First-principles data

| Crystal | Case | Theory | Remark | E(adsorbed products) − E(separated reactants) [eV] |
|---|---|---|---|---|
| bare Ru(0001) surface | reaction TiCl4 → TiCl3* + Cl* at a full inhibitor layer of acetylacetone (enol) (bound by Hacac → C5H7O2* + ½ H2; 2.5 per nm²), less one molecule per cell,, A = 1.57 nm² per cell | r2SCAN+rVV10 | not checked against measurements; other bonds change too | -2.24 |